Simulation summary

At the SevenNet-0 (machine-learned potential) level, monoclinic intermetallic AuNi$_3$In [C2/m] shows a compression modulus of 144 GPa.

At the r2SCAN meta-GGA level, rhombohedral lanthanum lutetium oxide LaLuO$_3$ [R-3] shows a compression modulus of 131 GPa.

According to DFT (PBEsol), tetragonal PdCaBN [P4/nmm] has a compression modulus of 133 GPa.

According to DFT (PBEsol), monoclinic ordered InGaS$_{2.5}$Se$_{0.5}$ [C2] has a compression modulus of 81 GPa.